{"formula": "elemental silicon (Si)", "case": "scandium interstitial, defect charge of +3", "xc": "r²SCAN", "remark": "such values missed their lab check; one k-point can split like atoms by about 0.3 eV; the frozen core may make Si's shifts 10 to 20% too large", "mean initial-state Si 2p binding energy shift of 4 atoms at 2.5 Å from the defect centre, relative to the pristine crystal [eV]": 1.53, "mean initial-state Si 2p binding energy shift of 6 atoms at 2.8 Å from the defect centre, relative to the pristine crystal [eV]": 1.28, "mean initial-state Si 2p binding energy shift of 5 atoms at 4.6 Å from the defect centre, relative to the pristine crystal [eV]": 0.77}